Calculated properties

a missing nitrogen atom with 2 added fluorine atoms near the Al$_{0.25}$Ga$_{0.75}$N(0001)/Al$_2$O$_3$ interface (1.5 Å into the Al$_{0.25}$Ga$_{0.75}$N from its (0001) gallium-face interface with Al$_2$O$_3$ (interface 1)) was studied in HSE06 (remark: one site in one model; includes a wider rearrangement of the stack; not checked against measurements), where its binding energy (positive if bound) relative to 2 free F atoms (charge 0 before and after) equals 9.03 eV.